formula; symmetry; system; functional; remark; Seebeck coefficient (1e+18 cm⁻³ doping, 600 K) [μV K⁻¹]; Seebeck coefficient (1e+19 cm⁻³ doping, 600 K) [μV K⁻¹]; Seebeck coefficient (1e+20 cm⁻³ doping, 600 K) [μV K⁻¹]; Seebeck coefficient (1e+21 cm⁻³ doping, 600 K) [μV K⁻¹]
CaBiO3; R3, rhombohedral; electrons as charge carriers; r2SCAN+SOC; The undoped crystal's own electrons and holes change the coefficient by 10 μV/K or more up to 10¹⁸ per cm³ at 900 K, and the second set's often at heavier doping and lower temperature too. Those values hang on the gap, and on giving electrons and holes the same relaxation time. r2SCAN usually makes a gap too narrow. HSE06 gives these bands a gap of 1.66 eV; -638; -440; -248; -92